Computed values

* ZrN [P63/mmc], on the lattice of NbN: PET-MAD-S 1.6 (machine-learned potential) (remark: without LO-TO splitting) ω_max(Γ) 708 1/cm
* In2CS [P3m1]: PBEsol average nearest-neighbor distance 2.269 Å, a 3.790 Å, c 6.622 Å, average In-site bond length (first coordination sphere) 2.209 Å
* Ba₂ZrTiO₆ [Pmm2, no. 25], -3% biaxial strain parallel to (001): PBE CBM effective mass 0.69 m₀
* In₂SeS, nanosheet: LDA calculated Eg^dir 1.855 eV
* Zn₂SeS [P-4m2, no. 115]: PBEsol C33 97.94 GPa, C44 43.06 GPa, ν (Hill average) 0.311, longitudinal sound speed in the polycrystalline material 4.851 km/s, speed of sound (shear waves, polycrystal) 2.542 km/s, Debye temperature from elastic constants 308.3 K
* SrSiN2 [P4/nmm]: optB88-vdW (remark: without LO-TO splitting) ω_max(Γ) 904 1/cm
* GeSi₅N₈ [Pm, no. 6], [100] axis strained uniaxially by -1.6%: PBE elastic strain energy 2.562 meV atom⁻¹, uniaxial stress (+ tensile, − compressive) -4.417 GPa
* In₂PSb [R3m, no. 160], P = 2 GPa: PET-OMat-S (machine-learned potential) volume 30 Å^3/atom